Simulation summary

Compound, Space group, Case, Method, Remark, Defect formation energy [eV]
Ga3BNAs3, P1, "neutral As-site vacancy (V_As) (next to 4 Ga), 32-atom cell, chemical potentials of the pure elements", DFT-r2SCAN, -, 1.30
Zn3SSeTe, Pm, "neutral S-site vacancy (V_S) (site 2 of 2), 24-atom cell, chemical potentials of the pure elements", DFT-HSE06, -, 3.89
Sn4GeTe5, C2/m, "neutral Sn-on-Te antisite (site 1 of 3), 30-atom cell, from the pure elements", DFT-HSE06, doubtful: it includes the strain energy of another functional's geometry, 1.54
Mg2ZrPt3, P-3m1, "neutral Pt vacancy (next to 5 Mg and 3 Zr), 36-atom cell, from the pure elements", OFR2, doubtful: it includes the strain energy of another functional's geometry, 1.68
ScGaO3, R3, "neutral Ga-on-Sc antisite (site 1 of 2), 40-atom cell, from the pure elements", r²SCAN+rVV10, -, 4.12
HgRhF6, R-3, "neutral Rh self-interstitial (Rh_i), 32-atom cell, chemical potentials of the pure elements", DFT-r2SCAN, -, -1.21
Sc4PSe2S, P2/m, "neutral Sc vacancy (next to 2 P, 1 S and 3 Se), 32-atom cell, from the pure elements", PET-MAD-S 1.6 (machine-learned potential), -, 2.04
Bi3O4Br, P4/mmm, "neutral Bi interstitial, 32-atom cell, from the pure elements", MACE-MPA-0+D3(BJ) (machine-learned potential), -, 4.79
Pt2S3, R-3m, "neutral S vacancy (site 3 of 3), 40-atom cell, Pt-rich", DFT-r2SCAN, doubtful: it includes the strain energy of another functional's geometry, 0.80
ScZr4, C2/m, "neutral H interstitial defect (H_i), in the scandium-rich limit, using a cell of 30 atoms", DFT-r2SCAN, -, -0.79
MgCdZn2Se4, P3m1, "neutral Zn self-interstitial (Zn_i), 32-atom cell, chemical potentials of the pure elements", PET-MAD-S 1.6 (machine-learned potential), -, 2.05
Ba2AgO6I, R-3, "neutral Ag-site vacancy (V_Ag), 40-atom cell, chemical potentials of the pure elements", SevenNet-0 (machine-learned potential), -, 0.09
GaAl3P2As2, R3m, "neutral P-site vacancy (V_P) (next to 3 Al and 1 Ga), 32-atom cell, chemical potentials of the pure elements", optPBE-vdW, doubtful: it includes the strain energy of another functional's geometry, 3.80
Mg5Rh6Bi, C2/m, "neutral Mg-site vacancy (V_Mg) (site 1 of 3), 36-atom cell, chemical potentials of the pure elements", DFT-HSE06, doubtful: it includes the strain energy of another functional's geometry, 3.60
La4MnOS6, P6_3mc, "neutral S-site vacancy (V_S) (5-fold site), 24-atom cell, chemical potentials of the pure elements", DFT-r2SCAN, "not the ground state; doubtful: the run may have ended in a false, metastable or unconverged electronic or spin state", 4.28
Nb5B2As, Fmmm, "neutral B-site vacancy (V_B), 32-atom cell, chemical potentials of the pure elements", DFT-HSE06, doubtful: it includes the strain energy of another functional's geometry, 3.75
Sc3Se, Pnma, "neutral Sc self-interstitial (Sc_i), in the selenium-rich limit, using a cell of 32 atoms", DFT-HSE06, doubtful: it includes the strain energy of another functional's geometry, 4.06
LiH3Se2O6, Pc, "neutral O vacancy (site 3 of 6), 48-atom cell, from the pure elements", DFT-HSE06, -, 2.07
LaRuRhAs2, I-4m2, "neutral Ru self-interstitial (Ru_i), 25-atom cell, chemical potentials of the pure elements", DFT-HSE06, doubtful: it includes the strain energy of another functional's geometry, 1.78
LaAu2Zn2, I4/mmm, "neutral Au vacancy, 25-atom cell, from the pure elements", r²SCAN+SOC, doubtful: it includes the strain energy of another functional's geometry, 1.71
MoRu4Al3, I4/mmm, "neutral Ru-on-Mo antisite, 32-atom cell, from the pure elements", r²SCAN+SOC, -, 1.64
LaNbO4, P2/c, "neutral Cu interstitial, 24-atom cell, from the pure elements", PET-OMat-S (machine-learned potential), -, 2.88
GeSi5, P2, "neutral Si-site vacancy (V_Si) (site 5 of 5), in the germanium-rich limit, using a cell of 48 atoms", PET-OMat-S (machine-learned potential), -, 3.44
Ba2Ag2Se3, P-1, "neutral Ag vacancy (site 2 of 2), 28-atom cell, from the pure elements", DFT-PBEsol, -, 0.80
rhombohedral sodium azide, -, "neutral O interstitial defect (O_i), in the nitrogen-rich limit, using a cell of 32 atoms", DFT-PBEsol, -, 0.44
IrB3, P-6m2, "neutral B vacancy (4-fold site), 72-atom cell, Ir-rich", DFT-PBEsol, doubtful, 0.42
MoSeTe, P6_3mc, "neutral Te-site vacancy (V_Te), 24-atom cell, chemical potentials of the pure elements", DFT (LDA), doubtful: it includes the strain energy of another functional's geometry, 2.96
ZnTe, P-3m1, "neutral Zn-on-Te antisite, 36-atom cell, Zn-rich", PBEsol+D3(BJ), doubtful: it includes the strain energy of another functional's geometry, 4.13
TaW3S5Se3, Pm, "neutral S vacancy (site 2 of 5), 24-atom cell, from the pure elements", HSE06+D3(BJ), doubtful: it includes the strain energy of another functional's geometry, 4.38
Ir2CoAl4, R-3m, "neutral Al self-interstitial (Al_i), 28-atom cell, chemical potentials of the pure elements", DFT-PBEsol, -, -0.31
SrIn6Ga2, P4/mmm, "neutral antisite In on the Sr sublattice (In_Sr), 36-atom cell, chemical potentials of the pure elements", DFT-HSE06, doubtful: it includes the strain energy of another functional's geometry, 2.10
In4GaAl2As7, P1, "neutral Al vacancy (site 1 of 2), 28-atom cell, from the pure elements", DFT-r2SCAN, doubtful: it includes the strain energy of another functional's geometry, 4.17